Calculated properties

Q: What does HSE06-D3(BJ) on r2SCAN+rVV10 geometries give for one O atom on free-standing monolayer h-BN with a single B vacancy whose 3 rim atoms are replaced by O (remark: barely checked against measurements)?
A: The energy required to remove the atom from its most stable site to the free-atom state is 1.55 eV, the E_ads(½ O2) at the deepest site is 1.13 eV and the change in adsorption energy from the pristine sheet to the deepest site, negative if more strongly bound is -0.15 eV.

Task: estimate the r2SCAN molecular dynamics result for the recoil ejection of Br from the surface of rearranged form of amorphous InGaZnO4 with OH, then modified (OH replaced by Br: 1.7 per nm²) (kick along the outward normal to the Br atom, which has 1 Br-Ga bond to the surface and lies 0.85 Å below the highest atom, 1.16 nm² cell at 0 K, one trajectory after a recoil of 5.108 eV) (remark: a learned potential made the glass).
Answer: restoring force on Br at 14.8 fs 1.90 eV/Å, restoring force on Br at 31.3 fs 2.02 eV/Å, restoring force on Br at 49.3 fs 1.75 eV/Å, restoring force on Br at 71.8 fs 1.40 eV/Å, restoring force on Br at 98.8 fs 1.01 eV/Å and restoring force on Br at 131.8 fs 0.45 eV/Å

Q: What does r2SCAN on r2SCAN+rVV10 geometries give for a C atom (bonded to 3 H and C; one of 3 alike) of intact adsorbed (3-aminopropyl)triethoxysilane on hydroxylated monoclinic ZrO2(-111), with 4.5 bridging OH per nm² (coverage 0.75 per nm²) (remark: a bond of the surface opens)?
A: The Bader effective charge of carbon in the ground state is 0.00 e, the C Bader charge (core-hole state, incl. hole charge) is -1.14 e, the increase in the adsorbate's Bader electron population with the core hole (an overestimate of the charge transfer) is 0.08 and the difference between the highest and lowest initial-state C 1s shifts of like atoms is 0.41 eV.

Q: What does DFT (r2SCAN) give for the P63mc phase of InN incorporating 2.0×10²¹ Se atoms per cm³ in place of 6.25% of its N atoms (periodic array of neutral dopants, at the undoped r2SCAN lattice, no spin-orbit coupling) (remark: not checked against measurements)?
A: The relative band velocity at EF (doped/undoped, with the dopant-array band-folding correction) is 0.99, the Bloch spectral weight of the unfolded band at the Fermi level EF is 89 %, the Se-derived fraction of the band at the Fermi level EF is 1.5 % and the projection of the pristine host band onto the atom the dopant replaces, at the Fermi surface is 3.7 %.

Task: estimate the RPBE//rev-vdW-DF2 result for the reaction Si2Cl6* → 2 SiCl3* on Si-terminated Mo3Si(110) precovered with 8.9 Si per nm² (1.35 nm² cell) (remark: the path may rise further; only an estimate, as no saddle converged; the reactant is unbound in this method, so this means little).
Answer: ETS − EIS, with the adsorbed reactant as initial state 1.03 eV

Task: estimate the r2SCAN with half a core hole result for an O atom (neighbours Ga at 2.02 Å (which has 5 O), Ga at 2.02 Å (5 O), In at 2.11 Å (5 O), In at 2.36 Å (6 O); 3.03 Å from the defect) at an O vacancy (charge 0; the missing O was bonded to 2 In and 2 Ga; nearest metals In at 1.8 Å, Ga at 1.8 Å, In at 2.1 Å, Ga at 2.3 Å and Ga at 3.7 Å) in indium gallium oxide (amorphous, 2 In per 1 Ga) (remark: such values missed their lab check; a learned potential made the glass).
Answer: O K-edge XANES onset shift (same atom, with defect minus without) -0.11 eV and centre-of-gravity shift of the O K-edge absorption spectrum with respect to the same atom in the defect-free cell 0.11 eV

Task: estimate the DD-RSH-CAM result for Se_F in α-AlF3 (remark: the host's gap may be too wide; this method missed its lab check).
Answer: (+3/+1) CTL above the VBM 6.35 eV, (+3/+1) CTL below the CBM 9.18 eV, (+1/0) CTL above the VBM 7.43 eV, (+1/0) CTL below the CBM 8.10 eV, (0/−1) CTL above the VBM 10.06 eV and (0/−1) CTL below the CBM 5.46 eV

Task: estimate the DFT (r2SCAN) result for a Zn atom (bonded to 5 O at 1.92 to 2.27 Å) in indium zinc oxide (amorphous, 2 In per 1 Zn) (defect-free, quenched sample 4) (remark: such values missed their lab check; a learned potential made the glass).
Answer: ⁶⁷Zn quadrupolar coupling constant C_Q -24.9 MHz and ηQ 0.65

Task: estimate the harmonic transition-state theory on r2SCAN+rVV10//rev-vdW-DF2 result for the reaction HCOOH* → COOH* + H* on Mo(110) precovered with 1.1 PhMe per nm² (1.75 nm² cell) (remark: the same calculation in rev-vdW-DF2 missed its lab check on clean surfaces' barriers; the barrier may be too high, as the path starts above the reactants' lowest state; any barrier to entering the layer is left out).
Answer: log10 of the reactive sticking coefficient at 300 °C, neglecting site blocking by the layer 0.0

Task: estimate the transition-state theory with Eckart tunneling on ωB97M-V//ωB97X-D3(BJ) result for the protolytic elimination of CH4 from Si(CH3)4 + CH3CH2OH to form Si(CH3)3(OCH2CH3) in the gas phase (remark: this method missed its lab check on rates).
Answer: log10 k at 100 °C (high-pressure limit, k in cm³ molecule⁻¹ s⁻¹) -40.1, log10 k at 200 °C (high-pressure limit, k in cm³ molecule⁻¹ s⁻¹) -34.7, log10 k at 300 °C (high-pressure limit, k in cm³ molecule⁻¹ s⁻¹) -31.1 and log10 k at 400 °C (high-pressure limit, k in cm³ molecule⁻¹ s⁻¹) -28.6

Task: estimate the DFT (r2SCAN) result for θ-CuAl2 with Pd substituted on Al sites at the (112)[1-10] symmetric tilt grain boundary (one solute atom per 0.83 nm²) (remark: not checked against measurements; the fracture surfaces are metastable).
Answer: Rice-Wang ΔW_sep per solute, no solute migration to a better surface site after cleavage (< 0 embrittling) 0.10 eV, Δ(2γ_int), solute left at its as-cleaved site 0.02 J/m2 and surface segregation energy from a substitutional site in bulk CuAl2, solute left at its as-cleaved site (negative if bound) -0.67 eV

Task: estimate the RPBE result for diffusion of the interstitial C along the coincidence interface of tetragonal MoSi2(110) with Ti(0001) (matched at 4:9 surface cells, rotated by 0.1°, Ti strained by 2.8% and 2.5%) (remark: the same calculation in r2SCAN missed its lab check; an idealized interface; the defect probably lies lower away from the interface).
Answer: segregation energy relative to the same defect in bulk MoSi2 (negative = favourable) -4.78 eV

Q: What does rev-vdW-DF2 give for the reaction CH3C(O)2CHC(CH3)O* + O* → CH3C(O)2CHC(CH2)O* + OH* on the Rh(100) surface (remark: not checked against measurements)?
A: The reaction energy with each species adsorbed separately is -0.58 eV.

Q: What does binary-encounter-Bethe (BEB) theory on G0W0 levels//ωB97X-D3(BJ) give for gaseous MoMe2 (name: dimethylmolybdenum) (remark: not checked against measurements)?
A: The σ_ion (total, electron impact, 50 eV) is 13.7 Å², the σ_ion (total, electron impact, 70 eV) is 14.0 Å², the σ_ion (total, electron impact, 100 eV) is 13.3 Å², the σ_ion (total, electron impact, 200 eV) is 10.3 Å², the σ_ion (total, electron impact, 500 eV) is 5.94 Å² and the σ_ion (total, electron impact, 1000 eV) is 3.57 Å².

Q: What does PBE0-D3(BJ) on r2SCAN+rVV10 geometries give for the reaction Hf-O + NH3 → Hf-NH2 + H-O of one molecule with one Hf-O bond in non-crystalline Hf2Si2O5N2 (at one 1.96 Å bond picked for a low product, with the attacked Hf bonded to 6 O, and the leaving O to 2 Hf at an angle of 147° to the bond) (remark: a learned potential made the glass)?
A: The calculated HOMO–LUMO gap at Γ of the initial molecule-free cell is 4.85 eV and the calculated Γ–Γ gap of the periodic cell at the reactant-complex geometry is 4.95 eV.

Task: estimate the TASK on r2SCAN geometries result for cubic BN (F-43m) with Ge on 6.25% of the N sites (5.3×10²¹ cm⁻³) (periodic array of neutral dopants, at the undoped r2SCAN lattice, site symmetry -43m, no spin-orbit coupling) (remark: not checked against measurements; another form is close in energy, and other methods may prefer it; its carriers are neither clearly free nor bound; the valence band edge is ill-defined).
Answer: calculated mean energy of the lowest majority-spin impurity band in the gap above the valence band edge 1.35 eV, calculated E_min(IB, majority spin) − E_VBM for the lowest in-gap impurity band 1.15 eV, calculated top of the lowest majority-spin impurity band in the gap above the valence band edge 2.21 eV, lowest in-gap impurity-band filling (majority spin) 100 %, share on Ge of the lowest majority-spin impurity band in the gap 37 % and weight on atoms neighboring Ge of the lowest majority-spin impurity band in the band gap 29 %

Task: estimate the r2SCAN+rVV10 result for ZrN(100) slab, initially bare, with F surface coverage of 14.3 atoms per square nanometre (0.84 nm² cell) (remark: a rebuilt layer, which a real surface needn't reach; the slab may be too thin).
Answer: Φ 5.92 eV and Δφ vs. the unmodified surface 3.63 eV

Q: What does hybrid DFT (HSE06) give for Hg_Si in β-Si3N4 (charge -3, spin 1/2, about Cs symmetry, nucleus: N with 2 Si at 1.64 Å and 1 Hg at 2.42 Å, 2.42 Å from the atom with the most spin, mean of 2 alike) (remark: this charge is never the stable one)?
A: The ¹⁴N principal hyperfine coupling constant (smallest in magnitude) is 2.67 MHz, the ¹⁴N principal hyperfine coupling constant (middle by magnitude) is 2.75 MHz, the ¹⁴N HFC tensor principal value of greatest magnitude is 8.38 MHz and the core spin-polarisation contribution to the ¹⁴N Fermi contact term is -1.71 MHz.

Q: What does PBE0-D3(BJ)/SMD//B3LYP-D4 give for the aqueous cleavage of the Si-Sb bond of SiH2(OH)-SbH2 (a cluster model of antimony-doped silicon) by water (helped by NH3) (3 further explicit waters, etchant at 1 mol/L, associative path) (remark: this method missed its lab check)?
A: The complexation free energy at 25 °C (reactant complex minus separated reactants) is 7.2 kJ mol⁻¹, the Gibbs free energy difference ΔG at 25 °C of transition state 1 (Si-O formation accompanied by H transfer) with respect to the sum of the isolated reactants is 44.6 kJ mol⁻¹, the free energy of intermediate 1 (adduct) at 25 °C with respect to the separated reactants is 39.8 kJ mol⁻¹, the Gibbs energy at 25 °C of the second transition state, where the silicon–antimony bond breaks, referenced to infinitely separated reactants is 50.9 kJ mol⁻¹, the ΔG of the second intermediate vs. separated reactants (bond broken, new group bound to the center, 25 °C) is -8.3 kJ mol⁻¹ and the ΔG(separated reactants → H-transfer TS3) at 25 °C is 13.9 kJ mol⁻¹.

Task: estimate the DFT (r2SCAN) result for an O atom (bonded to 1 In and 2 Zn; to 1 In and 3 Zn without the defect; 3.52 Å from the defect) at an O vacancy (charge +2; the missing O was bonded to 1 In and 3 Zn; nearest metals Zn at 2.2 Å, In at 2.3 Å, Zn at 2.3 Å, Zn at 2.5 Å and Zn at 3.3 Å) in indium zinc oxide (amorphous, 1 In per 5 Zn) (remark: such values missed their lab check; a learned potential made the glass).
Answer: ¹⁷O quadrupole coupling constant (C_Q) -5.64 MHz and ηQ 0.55

Q: What does r2SCAN+rVV10 give for Hf0.5Zr0.5O2:Sr (Pca2₁, 6.25% cation-site substitution, 3.12% of O sites vacant for charge balance) (clamped to the polar phase's (111) plane at +2% biaxial strain, in its own lowest orientation, one quasi-random Hf15Zr15Sr2O62 cell) (remark: the best-oriented polar phase is strongly distorted)?
A: The effective coordination of O atoms is 3.3 and the mean bond length of oxygen atoms is 2.141 Å.

Q: What does HSE06 on r2SCAN geometries give for Zn-doped InAlP2 (P-4m2, 6.25% of In sites substituted, 6.8×10²⁰ cm⁻³) (ordered alloy, periodic array of neutral dopants, at the undoped r2SCAN lattice, no spin-orbit coupling) (remark: not checked against measurements)?
A: The Fermi energy below the valence band edge for jellium doping of the pure host to the same hole density is 0.233 eV.

Q: What does DD-r2SCAN give for Sc_Ti in anatase (TiO2) (net spin 1 μB at charge 0 and 0 μB at charge -1) (remark: the same atoms are lower as another defect; the host also self-traps holes; such values missed their lab check)?
A: The vertical photoionisation energy for hole release from charge state 0 is 2.49 eV.

Q: What does rev-vdW-DF2 give for the band of the skeletal bend at CH bonded to two C and Ru (mixed with the antisymmetric Ru-C stretch of CH bonded to two C and Ru; the lower in wavenumber of 2 such; 2 modes per cell) at the reacting site after the step RuCp2 → Ru(C5H5)* + C5H5* on bare Ir(111) surface (1.0 nm² cell) (remark: such values missed their lab check in r2SCAN+rVV10; the product may have lower forms)?
A: The intensity-weighted band centre (harmonic) is 557 cm⁻¹.

Q: What does DFT (r2SCAN) give for an O atom (bonded to 2 Ga and 1 Zn at 1.82 to 2.04 Å) in gallium zinc oxide (amorphous, 1 Ga per 1 Zn) (defect-free, quenched sample 7) (remark: such values missed their lab check; a learned potential made the glass; the sign means little, as η is near 1)?
A: The ¹⁷O quadrupole coupling constant (C_Q) is 5.63 MHz and the ηQ is 0.93.

Q: What does transition-state theory with Eckart tunneling on ωB97M-V//ωB97X-D3(BJ) give for the gas-phase silylation Rh(Me-amd)(CO)2 + Si2H6 → Rh(SiH3)(CO)2 + SiH3N(C(CH3)(NCH3))(CH3) (Me-amd: N,N'-dimethylacetamidinate) (remark: not checked against measurements; another path may be far faster)?
A: The log10 k at 100 °C (high-pressure limit, k in cm³ molecule⁻¹ s⁻¹) is -21.3, the log10 k at 200 °C (high-pressure limit, k in cm³ molecule⁻¹ s⁻¹) is -20.0, the log10 k at 300 °C (high-pressure limit, k in cm³ molecule⁻¹ s⁻¹) is -19.1 and the log10 k at 400 °C (high-pressure limit, k in cm³ molecule⁻¹ s⁻¹) is -18.4.

Q: What does HSE06 (relaxed in HSE06) + transition-state theory with r2SCAN prefactors give for an extra H atom placed interstitially in amorphous In-Ga-Sn-Zn oxide with In:Ga:Sn:Zn = 2:1:1:2 (145-atom sample no. 4) (remark: a learned potential made the glass; the activation energy is too high, to judge by measurements on In-Ga-Zn oxides)?
A: The log10 diffusion coefficient (cm²/s) of the defect with charge +1 at T = 100 °C is -18.3, the log10 diffusion coefficient (cm²/s) of the defect with charge +1 at T = 200 °C is -14.8, the log10 diffusion coefficient (cm²/s) of the defect with charge +1 at T = 300 °C is -12.4 and the log10 diffusion coefficient (cm²/s) of the defect with charge +1 at T = 400 °C is -10.8.

Task: estimate the r2SCAN+rVV10 result for the reaction O-VO(OiPr)2* + H → O-VO(OiPr)(OCMe2)* + H2 (hydrogen abstraction by a radical; following O-H* + VO(OiPr)3 → O-VO(OiPr)2* + iPrOH; the grafted V is bonded to one O of the surface) on silanol-terminated SiO2(101) in the α-cristobalite structure, αOH = 4.9 OH/nm² (single silanols only) (1.63 nm² cell).
Answer: Bader charge on the reacting C atom in the transition state 0.50 e

Q: What does LAK on r2SCAN geometries give for As-substituted ZnSe (F-43m, Se-site dopant fraction 6.25%, dopant concentration 1.4×10²¹ cm⁻³) (periodic array of neutral dopants, at the undoped r2SCAN lattice, no spin-orbit coupling) (remark: not checked against measurements)?
A: The VBM position above EF is 0.153 eV and the energy difference between the conduction band edge and the Fermi level (Ec − EF) is 2.315 eV.

Task: estimate the DFT (r2SCAN) result for a Si vacancy near the interface of HfSiO4 on Si(001) (1.8 Å into the Si from interface 1, the upper (001) face of Si against HfSiO4, at a site bonded to 4 Si) (remark: one site in one model; one charge is only metastable; a nearby site is lower; a lower state of another sort isn't counted; the defect moves or rebonds away from this site; the same calculation in HSE06 missed its lab check).
Answer: defect level (+2/+1) above EV of silicon -0.19 eV

Q: What does harmonic transition-state theory on RPBE//rev-vdW-DF2 give for SiH2OH* dissociation to SiHOH* and H* on Mo/Si-terminated t-MoSi2(110)?
A: The log10 of the forward rate constant in s⁻¹ at 200 °C is 5.4, the log10 of the forward rate constant in s⁻¹ at 300 °C is 6.8, the log10 of the forward rate constant in s⁻¹ at 400 °C is 7.8 and the base-10 logarithm of the per-site reverse rate constant in s⁻¹ at 300 °C and unit coverages is 5.4.

Task: estimate the ωB97M-V//ωB97X-D3(BJ) result for the gas-phase dissociative electron attachment e⁻ + VCpF → VCp + F⁻ (remark: not checked against measurements).
Answer: thermochemical threshold at 0 K 3.36 eV